First-principles data

Within MACE-MPA-0 (machine-learned potential), Pb6SnSe7 (#139) (under uniaxial strain of -2% in the [001] direction) is found to have a strain-induced change in total energy of 3.817 meV per atom and a tension-positive uniaxial stress of -2.129 GPa.

Within PET-MAD-S 1.6 (machine-learned potential), ZrBeSi (#194) (remark: without LO-TO splitting) is found to have a top zone-centre optical mode of 692 cm-1.

Within DFT-PBEsol, Mo5RuAl2 (#115) (+1.6% biaxial strain parallel to (110)) is found to have a strain perpendicular to the (110) plane of -1.217 %.

ordered Sn0.25Si0.75O2 (#5) was studied in DFT (LDA), where its orientationally averaged effective hole mass (harmonic average) equals 2.423 mₑ, its arithmetic mean of the Voigt and Reuss shear moduli equals 22.10 GPa and its E_VRH equals 52.16 GPa.

Within MEAM (force field), alpha-Co (-3% biaxial strain parallel to (0001)) (remark: without LO-TO splitting) is found to have a top zone-centre optical mode of 268 cm-1.

MgAg2SnS4 (#82) was studied in PET-OMAD-S (machine-learned potential), where its arithmetic mean of the Voigt and Reuss shear moduli equals 16.39 GPa, its E_VRH equals 44.87 GPa, its elastic modulus C11 equals 69.78 GPa, its elastic modulus C12 equals 51.93 GPa, its elastic modulus C13 equals 50.27 GPa and its elastic modulus C33 equals 70.12 GPa.

Within PW91, Mg3Sb2 (#164) is found to have a frequency of the lowest Γ-point optical mode (negative values denote imaginary frequencies) of 71.20 cm-1.

PbTi2SnO6 (#123) was studied in DFT-HSE06, where its calculated band gap equals 2.23 eV.